First-principles data

At the TASK level, AgGaGeSiP4 (I-4) shows a computed energy difference ΔEg between the smallest direct and fundamental band gaps in TASK of 0.17 eV. According to TASK, Ge₅S₆ (F4̄3m, No. 216) has a computed energy difference ΔEg between the smallest direct and fundamental band gaps in TASK of 0.00 eV. According to TASK, BeAlAsTe (P6₃mc, No. 186) has a computed energy difference ΔEg between the smallest direct and fundamental band gaps in TASK of 0.44 eV. According to TASK, Be2PH (Cmcm) has a computed energy difference ΔEg between the smallest direct and fundamental band gaps in TASK of 0.00 eV. According to TASK, GeSiP2H2 (Cm) has a computed energy difference ΔEg between the smallest direct and fundamental band gaps in TASK of 0.00 eV. According to TASK, Zn₄GeSiS₄ (R3m, No. 160) has a computed energy difference ΔEg between the smallest direct and fundamental band gaps in TASK of 0.22 eV. According to TASK, Ag₃HgVO₄ (P1, No. 1) has a computed energy difference ΔEg between the smallest direct and fundamental band gaps in TASK of 0.24 eV. At the TASK level, chalcopyrite GaAlAs₂ shows a computed energy difference ΔEg between the smallest direct and fundamental band gaps in TASK of 0.01 eV. At the TASK level, RbBaTiTaO₆ (Cmc2₁, No. 36) shows a computed energy difference ΔEg between the smallest direct and fundamental band gaps in TASK of 0.00 eV. According to TASK, BaLaAgO2 (Cmcm) has a computed energy difference ΔEg between the smallest direct and fundamental band gaps in TASK of 0.39 eV. At the TASK level, CaAgTeF (P4/nmm, No. 129) shows a computed energy difference ΔEg between the smallest direct and fundamental band gaps in TASK of 0.00 eV. According to TASK, β-GaSe (P6₃/mmc, No. 194) has a computed energy difference ΔEg between the smallest direct and fundamental band gaps in TASK of 0.02 eV. According to TASK, InSI (R3m, No. 160) has a computed energy difference ΔEg between the smallest direct and fundamental band gaps in TASK of 0.41 eV. According to TASK, InGe₂S (P3̄m1, No. 164) has a computed energy difference ΔEg between the smallest direct and fundamental band gaps in TASK of 0.00 eV. At the TASK level, SnGeO₃ (R3̄, No. 148) shows a computed energy difference ΔEg between the smallest direct and fundamental band gaps in TASK of 0.97 eV. According to TASK, PdSnS₄ (R3̄m, No. 166) has a computed energy difference ΔEg between the smallest direct and fundamental band gaps in TASK of 0.20 eV. According to TASK, GeSiAs₂ (Cm, No. 8) has a computed energy difference ΔEg between the smallest direct and fundamental band gaps in TASK of 0.03 eV. According to TASK, Ca₆La₆ScGa₆Al₆Hf₆SbO₄₈ (R3̄, No. 148) has a computed energy difference ΔEg between the smallest direct and fundamental band gaps in TASK of 0.05 eV. According to TASK, AgInGeSe₄ (I4̄, No. 82) has a computed energy difference ΔEg between the smallest direct and fundamental band gaps in TASK of 0.00 eV. According to TASK, 3C-SiC (F-43m) has a computed energy difference ΔEg between the smallest direct and fundamental band gaps in TASK of 3.55 eV. At the TASK level, TiO2 (P42/nmc) shows a computed energy difference ΔEg between the smallest direct and fundamental band gaps in TASK of 0.06 eV. According to TASK, Nb₂Se₉ (P1̄, No. 2) has a computed energy difference ΔEg between the smallest direct and fundamental band gaps in TASK of 0.04 eV. At the TASK level, CdZnSeS (R3m) shows a computed energy difference ΔEg between the smallest direct and fundamental band gaps in TASK of 0.00 eV. At the TASK level, 15R-ZnS shows a computed energy difference ΔEg between the smallest direct and fundamental band gaps in TASK of 0.00 eV.